DFT-LDA predicts that BaMg2S3 (barium magnesium sulfide) (Immm) (remark: doubtful: it includes the strain energy of another functional's geometry) has an energy of formation of -1.84 eV per atom.
DFT (PBEsol) gives CsFr2I3Cl6 (C2/m) an energy of formation of -1.25 eV per atom.
DFT (PBEsol) gives TiAg5 (P4/mmm) an energy of formation of 0.02 eV per atom.
PET-OMat-S+D3(BJ) (machine-learned potential) predicts that KNaS (potassium sodium sulfide) (P4/nmm) has an energy of formation of -1.16 eV per atom.
rVV10 gives Pb2Si3C3 (Pm) an energy of formation of 0.35 eV per atom.
PET-OMAD-S (machine-learned potential) gives ordered Sn1.5Ge1.5C (R3m) an energy of formation of 0.39 eV per atom.
r2SCAN meta-GGA predicts that Y4GaN5 (yttrium gallium nitride) (Immm) has an energy of formation of -1.51 eV per atom.
vdW-DF gives ScTi5 intermetallic (P-62m) an energy of formation of 0.02 eV per atom.
PET-OMat-S (machine-learned potential) predicts that CdSc2S4 (cadmium scandium sulfide) (P-42m) has an energy of formation of -1.34 eV per atom.
DFT-LDA predicts that In5GaSb6 (indium gallium antimonide) (C222) (remark: doubtful: it includes the strain energy of another functional's geometry) has an energy of formation of -0.11 eV per atom.
mBEEF predicts that Ni2AuSn2 (P3m1) has an energy of formation of -0.27 eV per atom.
DFT (PBEsol) gives Zn4Si (I-42m) an energy of formation of 0.28 eV per atom.